Calculated properties

## intergranular diffusion of carbon along the Σ5(210)[001] symmetrical tilt boundary of bcc tungsten
r²SCAN results
remark: this method missed its lab check
solute segregation energy from the preferred site in bulk tungsten (negative for binding): -2.87 eV